Calculated properties

Ir(111) (clean), band of the antisymmetric Ir-O stretch of O bonded to three Ir (2 modes per cell) at the reacting site after the step MoO2Cl2 → MoOCl2* + O*, 1.0 nm² cell; rev-vdW-DF2 (remark: the product may have lower forms); average length of the stretching bonds: 2.061 Å
(101)-oriented alpha-cristobalite SiO2 with 4.9 Q3 Si-OH surface sites per nm², band of the C-H stretch of CH bonded to two C and Hf (10 modes per cell) at the reacting site before the step O-Hf(C5H5)2Cl* + H2O → O-Hf(C5H5)2(OH)* + HCl (earlier: HfCp2Cl2 binds at O-H and loses Cl as HCl), 1.6 nm² cell; GGA-PBEsol; average length of the stretching bonds: 1.091 Å
β-Si3N4(0001) with no adsorbed species, band of the Si-N stretch of N bonded to two C and Si (mixed with the symmetric N-C stretch of CH3 bonded to N; one mode per cell) at the reacting site after the step SiMe3(NMe2) → SiMe3* + NMe2*, 1.5 nm² cell; GGA-PBEsol (remark: the product may have lower forms); average length of the stretching bonds: 1.710 Å
a-InGaZnO4 surface at a coverage of 6.9 OH/nm², band of the O-H stretch of hydrogen-bonded OH bonded to two Zn (one mode per cell) at the reacting site after the step O-SiH3* + H2O → O-SiH2(OH)* + H2 (earlier: SiH3(NiPr2) binds at O-H and loses NiPr2 as HNiPr2), 1.2 nm² cell; GGA-PBEsol (remark: one small patch, and a learned potential made the glass; the product may have lower forms); average length of the stretching bonds: 0.987 Å
hydroxylated m-HfO2(-111) surface (OH coverage: 2.3 nm⁻² terminal, 2.3 nm⁻² bridging), band of the Mo-Cl stretch of Cl bonded to Mo (mixed with the Hf-O stretch of O bonded to Hf and Mo; one mode per cell) at the reacting site before the step O-H* + O-MoO2Cl* → (O)2MoO2* + HCl (earlier: MoO2Cl2 binds at O-H and loses Cl as HCl), 1.3 nm² cell; GGA-PBEsol (remark: other bonds also changed, which the equation doesn't show); average length of the stretching bonds: 2.262 Å
H/Si(100)-(2×1) at 1 ML coverage (one H on each dimerized Si), band of the Hf-O stretch of O bonded to C and Hf (mixed with the O-C stretch of CH3 bonded to O; 2 modes per cell) at the reacting site after the step Si-H* + Hf(OMe)4 → Si-Hf(OMe)3* + MeOH, 1.2 nm² cell; r2SCAN+rVV10 (remark: the product may have lower forms); average length of the stretching bonds: 1.904 Å; longitudinal interatomic force constant (Cartesian IFC) of the bond: 25.7 eV/Å²; weight of the assigned motion in the band: 78 %
Mo(110) (clean), band of the C-C stretch of CH2 bonded to C and two Mo (mixed with the wag of CH2 bonded to C and two Mo; one mode per cell) at the reacting site after the step Et* → CH2=CH2* + H* (earlier: Et is adsorbed alone), 1.1 nm² cell; GGA-PBEsol (remark: the product may have lower forms); average length of the stretching bonds: 1.499 Å
hydroxylated h-La2O3(0001) slab carrying 10.0 OH groups per nm², band of the O-H stretch of OH bonded to Hf and La (one mode per cell) at the reacting site after the step O-H* + O-HfCl3* → (O)2HfCl2* + HCl (earlier: HfCl4 binds at O-H and loses Cl as HCl), 1.2 nm² cell; GGA-PBEsol (remark: one of several forms of this termination; the product may have lower forms); average length of the stretching bonds: 0.974 Å
adsorbate-free TiN(100), band of the symmetric C-H stretch of CH3 bonded to Si (3 modes per cell) at the reacting site after the step SiMe3Cl → SiMe3* + Cl*, 1.2 nm² cell; r2SCAN+rVV10 (remark: the product may have lower forms); average length of the stretching bonds: 1.099 Å; longitudinal interatomic force constant (Cartesian IFC) of the bond: 28.8 eV/Å²
2×1 reconstruction of clean Si0.25Ge0.75(001), band of the Si-Si stretch of SiH bonded to two Cl and Si (mixed with the symmetric Si-Cl stretch of Cl bonded to Si; motion of the slab's own bonds; one mode per cell) at the reacting site after the step SiH2Cl2(g) → SiHCl2* + H* (at the two atoms of one dimer (bare Si and bare Si)), 2.5 nm² cell; r2SCAN+rVV10 (remark: the product may have lower forms); average length of the stretching bonds: 2.317 Å; longitudinal interatomic force constant (Cartesian IFC) of the bond: 10.0 eV/Å²; weight of the assigned motion in the band: 33 %
θ_O = 0.5 ML on W(110), threefold hollow sites, (2×1), band of the symmetric W-N stretch of N bonded to two C and two W (mixed with the torsion of CH3 bonded to N; one mode per cell) at the reacting site after the step SiMe3(NMe2) → SiMe3* + NMe2*, 1.1 nm² cell; r2SCAN+rVV10 (remark: the product may have lower forms); average length of the stretching bonds: 2.216 Å; longitudinal interatomic force constant (Cartesian IFC) of the bond: 4.8 eV/Å²; weight of the assigned motion in the band: 25 %
Ru(0001) (clean), band of the symmetric Ru-F stretch of F bonded to three Ru (one mode per cell) at the reacting site before the step F* + SiF3* → SiF4 (earlier: SiF4 dissociates at its bond to F), 1.0 nm² cell; rev-vdW-DF2; average length of the stretching bonds: 2.257 Å
pristine α-Al2O3(0001), band of the antisymmetric N-C stretch of CH3 bonded to N (one mode per cell) at the reacting site after the step SiMe3(NMe2) → SiMe3* + NMe2*, 1.4 nm² cell; r2SCAN+rVV10 (remark: other bonds also changed, which the equation doesn't show; the product may have lower forms); average length of the stretching bonds: 1.445 Å; longitudinal interatomic force constant (Cartesian IFC) of the bond: 20.7 eV/Å²
otherwise clean Si0.75Ge0.25(001)-2×1, band of the Si-Cl stretch of Cl bonded to Si (one mode per cell) at the reacting site before the step Cl* + H* → HCl(g) (at the two atoms of one dimer (Si-Cl and Si-H)), 2.4 nm² cell; rev-vdW-DF2; average length of the stretching bonds: 2.100 Å